[r²SCAN with half a core hole] InGaZnO₄ in a low-density amorphous state at 5.24 g/cm³, O atom (neighbours Ga at 1.84 Å (which has 4 O), Ga at 1.96 Å (5 O), In at 2.11 Å (5 O); 2.43 Å from the defect) at an O vacancy (charge +2; the missing O was bonded to 1 In, 1 Ga and 1 Zn; nearest metals In at 2.5 Å, Zn at 2.7 Å, Ga at 2.8 Å, Zn at 3.0 Å and In at 3.1 Å), 1 eV line broadening, absolute energy scale set by the measured peak of ZnO (remark: such values missed their lab check; a learned potential made the glass): onset of the O K-edge absorption (where the cross-section reaches 0.25 Mb) = 532.06 eV, centroid of the O K-edge absorption (over 528 to 548 eV) = 538.96 eV, peak energy of the O K-edge absorption (1st of 4 peaks) = 535.2 eV, peak energy of the O K-edge absorption (2nd of 4 peaks) = 538.9 eV, peak energy of the O K-edge absorption (3rd of 4 peaks) = 542.0 eV, peak energy of the O K-edge absorption (4th of 4 peaks) = 545.4 eV